First-principles data

Crystal; Case; Method; Remark; Result
gas-phase reaction TiH2F2 + H2 → TiH3F + HF; -; PBE0-D3(BJ)//ωB97X-D3(BJ); the same calculation in ωB97M-V missed its lab check on transition metals' reaction enthalpies; enthalpy change of the reaction at 298 K 219.1 kJ/mol
the gas-phase ligand exchange ZrCl4 + BBr3 → ZrBrCl3 + BBr2Cl; -; PW6B95-D3(BJ)//ωB97X-D3(BJ); not checked against measurements; enthalpy change of the reaction at 298 K -11.3 kJ/mol
the gas-phase reaction MoH2Cp2 + Si(OH)3(Si(OH)3) → MoH(Si(OH)3)Cp2 + SiH(OH)3; "second reactant: a molecular model of an oxygen vacancy, which is an Si-Si bond; surface modeled: silica"; PW6B95-D3(BJ)//ωB97X-D3(BJ); not checked against measurements; enthalpy change of the reaction at 298 K -60.0 kJ/mol
exchange reaction TaBr5(g) + Al(N(CH3)2)3(g) → Ta(N(CH3)2)Br4(g) + Al(N(CH3)2)2Br(g); -; PBE0-D3(BJ)//ωB97X-D3(BJ); not checked against measurements; enthalpy change of the reaction at 298 K -81.8 kJ/mol
SnCl4 + CH3CH(CH3)OH → Sn(CH3CH(CH3)O)Cl3 + HCl (protonolysis, gas phase); -; ωB97M-V//ωB97X-D3(BJ); -; "enthalpy change of the reaction at 298 K 44.4 kJ/mol; Gibbs free energy change for the reaction at 100 °C and 1 bar 50.8 kJ/mol; Gibbs free energy change for the reaction at 200 °C and 1 bar 53.2 kJ/mol; Gibbs free energy change for the reaction at 300 °C and 1 bar 55.6 kJ/mol; Gibbs free energy change for the reaction at 400 °C and 1 bar 58.0 kJ/mol"
gas-phase reaction TiHF3 + H2 → TiH2F2 + HF; -; PW6B95-D3(BJ)//ωB97X-D3(BJ); the same calculation in ωB97M-V missed its lab check on transition metals' reaction enthalpies; enthalpy change of the reaction at 298 K 207.0 kJ/mol
bimolecular gas-phase exchange Si(CH2CH3)3(CH3) + Zn(C2H5)2 → Si(CH2CH3)4 + Zn(C2H5)(CH3); -; PBE0-D3(BJ)//ωB97X-D3(BJ); not checked against measurements; enthalpy change of the reaction at 298 K -10.0 kJ/mol
reaction of gaseous Pt(CH3)2(cod) with SiH2I2 to give Pt(CH3)(cod)I and SiH2ICH3; cod: 1,5-cyclooctadiene; PBE0-D3(BJ)//ωB97X-D3(BJ); not checked against measurements; enthalpy change of the reaction at 298 K -83.7 kJ/mol
gas-phase reaction CH3CH2NH2 → CH2NH2 + CH3; -; r²SCAN+rVV10//PBE0-D3(BJ); not checked against measurements; reaction enthalpy ΔrH at T = 298 K 311.2 kJ/mol
the gas-phase ligand exchange ZrHF3 + BH3 → ZrH2F2 + BH2F; -; r²SCAN-D4//ωB97X-D3(BJ); not checked against measurements; enthalpy change of the reaction at 298 K 87.6 kJ/mol
the gas-phase protolysis Hf(CH3O)3F + CH3OH → Hf(CH3O)4 + HF; -; PBE0-D3(BJ)//ωB97X-D3(BJ); the same calculation in ωB97M-V missed its lab check on transition metals' reaction enthalpies; enthalpy change of the reaction at 298 K 47.2 kJ/mol
the gas-phase protolysis SiCl4 + (CH3)2NNH2 → SiCl3NHN(CH3)2 + HCl; -; r²SCAN-D4//ωB97X-D3(BJ); -; enthalpy change of the reaction at 298 K 9.6 kJ/mol